When Ra₃BiO₃Br₃ (P2₁/m) is calculated with r²SCAN+rVV10, the total magnetic moment per atom is 0.00 μB per atom.
We ran r²SCAN+U on CsMn2F6 (Pnma) and found that its density is 4.10 g/cm^3 and its decomposition energy (negative if stable) is -4 meV per atom.
We ran r2SCAN on CsCl-type LaAg and found that its total magnetic moment per atom is 0.00 μB per atom.
We ran PBE on Mg₂IrSn₂ (Pn3̄m) and found that its total magnetic moment per atom is 0.00 μB per atom.
We ran HSE06 on BaPaTaO₆ (P6̄c2) and found that its computed smallest direct band-gap energy Eg,dir is 5.36 eV.
When CeB₂S (P4/mmm) is calculated with PBE, the density is 4.88 g/cm^3, the decomposition energy (negative if stable) is 180 meV per atom, the crystal binding energy relative to isolated atoms is 5.95 eV per atom and the density of states at the Fermi level is 1.25 per eV per atom.
We ran r2SCAN on Gd₂HfO₅ (Cmcm) and found that its cell volume per atom is 16.0 Å³ per atom.
We ran r2SCAN on CoMnO(PO4) (C2/c) and found that its maximum on-site magnetic moment is 3.27 μB, its volume magnetization μ0M is 0.00 T and its energy change from FM to the most stable non-FM ordering is -4 meV per magnetic atom.
We ran r²SCAN+rVV10 on NaSi₂B₁₂O₅ (C2/m) and found that its cell volume per atom is 8.9 Å³ per atom.
When Cs₂SrPt₂ (Ibam) is calculated with PBE, the density is 5.79 g/cm^3, the decomposition energy (negative if stable) is 326 meV per atom and the crystal binding energy relative to isolated atoms is 3.01 eV per atom.
We ran HSE06 on RbDy₂CuSe₄ (Cmcm) (remark: 4f levels left out) and found that its computed smallest direct band-gap energy Eg,dir is 1.94 eV.
When K2S (Fm-3m) is calculated with DD-r²SCANH, the computed energy gap is 4.76 eV.